DFT results

According to HSE12s, TiNbCu₃Al [Amm2] has a volume of 14.3 Å³ per atom. According to HSE, SnGe₄ [R3m] (+0.8% uniaxial strain along [0001]) has a volume of 25.4 Å³ per atom.